Calculated properties

VCl3 [C2/m], sheet, 1 layer / rVV10 / enthalpy of formation -1.40 eV per atom
PdPtNi3GeSi3 [Pm] / DFT (PBEsol) / enthalpy of formation -0.46 eV per atom
Ga2Sc3AlN4P2 [Cm] / r2SCAN meta-GGA / enthalpy of formation -0.96 eV per atom
Zr2Ni2Li [P4/mbm] / DFT-LDA (remark: doubtful: it includes the strain energy of another functional's geometry) / enthalpy of formation -0.27 eV per atom